β-Si3N4(0001) with 6.0 NH2/nm² and 6.0 NH/nm², then 5.3 HCl/nm² added, one impact of a neutral 25 eV Ar atom, incident along the normal, on a line that passes 1.56 Å from Cl 2.5 Å above the top and 0.60 Å from H 0.7 Å above the top, slab at 0 K, depths below the host's highest atom, negative above it by r2SCAN molecular dynamics (remark: one trajectory, not a mean) -> total kinetic energy of the slab atoms after 426.2 fs 5.05 eV, total kinetic energy of the slab atoms after 467.1 fs 4.09 eV, total kinetic energy of the slab atoms after 507.8 fs 4.18 eV
α-quartz SiO2(0001) with 9.7 geminal silanols per nm², after 9.7 exchanges per nm² of OH for F, one impact of a neutral 25 eV Ar atom, incident along the normal, on a line that passes 1.19 Å from F 1.3 Å above the top and 1.39 Å from Si at the top, slab at 0 K, depths below the host's highest atom, negative above it by r2SCAN molecular dynamics (remark: one trajectory, not a mean) -> total kinetic energy of the slab atoms after 282.9 fs 6.46 eV
clean Si(100)-p(2×2) with buckled dimers, one impact of a neutral 25 eV Ar atom, incidence angle 30° to the normal, impact parameters 0.69 Å (Si, at the top) and 1.27 Å (Si, 1.4 Å below the top), 0 K, depth zero at the highest host atom, positive inward, negative outward by r2SCAN molecular dynamics (remark: one trajectory, not a mean) -> total kinetic energy of the slab atoms after 1.2 fs 0.00 eV, total kinetic energy of the slab atoms after 7.1 fs 0.00 eV, total kinetic energy of the slab atoms after 13.1 fs 0.02 eV, total kinetic energy of the slab atoms after 19.2 fs 0.27 eV, total kinetic energy of the slab atoms after 26.3 fs 4.56 eV, total kinetic energy of the slab atoms after 37.7 fs 12.81 eV